Computed values

optB86b-vdW predicts that CoNiSi(001) surface (Pnma, no. 62) (14.0-Å-thick slab) (remark: doubtful: it includes the strain energy of another functional's geometry) has an E_surf of 2.47 J/m².
PBEsol gives Ta₅Ru₆Pt(001) surface (Immm, no. 71) (12.7-Å-thick slab) an E_surf of 2.95 J/m².
r²SCAN+rVV10 gives the (11-20) surface of RbNiBr3 (P63/mmc) (14.5 Å film) (remark: not the ground state; doubtful: it includes the strain energy of another functional's geometry) an E_surf of 0.23 J/m².
LDA gives α-cristobalite germanium dioxide(101) surface (P4₁2₁2, no. 92) (12.3-Å-thick slab) an E_surf of 0.79 J/m².
PBEsol predicts that V₃W₂Al(101) surface (P4/mmm, no. 123) (11.7-Å-thick slab) has an E_surf of 3.23 J/m².
MACE-MPA-0 (machine-learned potential) predicts that MgHf₂In₃(110) surface (P4/mmm, no. 123) (4.4-Å-thick slab) has an E_surf of 0.95 J/m².
r2SCAN predicts that YPt₂GaSi(100) surface (P4/nmm, no. 129) (4.1-Å-thick slab) has an E_surf of 1.37 J/m².
HSE12 gives Ag₄Al₅(100) surface (P1̄, no. 2) (8.1-Å-thick slab) (remark: doubtful: it includes the strain energy of another functional's geometry) an E_surf of 0.96 J/m².
PBEsol gives MgNiO₃(0001) surface (R3̄, no. 148) (4.5-Å-thick slab) an E_surf of 1.07 J/m².
LDA gives IrPt₂(101̄0) surface (P3̄m1, no. 164) (21.5-Å-thick slab) (remark: doubtful: it includes the strain energy of another functional's geometry) an E_surf of 2.50 J/m².
HSEsol gives the (001) surface of AgAl (P21/m) (19.9 Å film) (remark: doubtful: it includes the strain energy of another functional's geometry) an E_surf of 1.09 J/m².
HSE12 gives ScVB₄(112̄0) surface (P6/mmm, no. 191) (6.0-Å-thick slab) (remark: doubtful: it includes the strain energy of another functional's geometry) an E_surf of 3.53 J/m².
PBEsol predicts that the (010) surface of Co2Pd2Ni3 (Imm2) (8.8 Å film) has an E_surf of 2.48 J/m².
SOGGA gives TiTaMo₂(010) surface (Cmcm, no. 63) (8.9-Å-thick slab) (remark: doubtful: it includes the strain energy of another functional's geometry) an E_surf of 2.76 J/m².
PBEsol predicts that zirconium titanate(010) surface (P2/c, no. 13) (5.1-Å-thick slab) has an E_surf of 0.59 J/m².
LDA gives the (11-20) surface of RbBrF6 (R-3m) (11.7 Å film) (remark: doubtful: it includes the strain energy of another functional's geometry) an E_surf of 0.13 J/m².
PBEsol predicts that TiAl3-type VPt₃(100) surface (7.7-Å-thick slab) has an E_surf of 2.64 J/m².
HSE06 predicts that Pt₆Ge₃Si(010) surface (Amm2, no. 38) (3.5-Å-thick slab) (remark: doubtful: it includes the strain energy of another functional's geometry) has an E_surf of 0.83 J/m².
HSE06 gives RhNbO₄(001) surface (P2/c, no. 13) (10.2-Å-thick slab) an E_surf of 1.47 J/m².
PBEsol+D3 gives Al₂BP₂As(100) surface (I4̄m2, no. 119) (3.6-Å-thick slab) (remark: doubtful: it includes the strain energy of another functional's geometry) an E_surf of 0.86 J/m².
optPBE-vdW gives Zr₂MoGe₂(100) surface (P4/mbm, no. 127) (10.2-Å-thick slab) (remark: doubtful: it includes the strain energy of another functional's geometry) an E_surf of 2.19 J/m².
PBEsol predicts that the (010) surface of Cu2HgGeS3Se (Cm) (11.7 Å film) has an E_surf of 0.54 J/m².
PBEsol predicts that europium orthovanadate(001) surface (I4₁/a, no. 88) (8.5-Å-thick slab) has an E_surf of 0.66 J/m².
r2SCAN predicts that Pb₃Sn₂SeTe₄(010) surface (Imm2, no. 44) (12.6-Å-thick slab) has an E_surf of 0.16 J/m².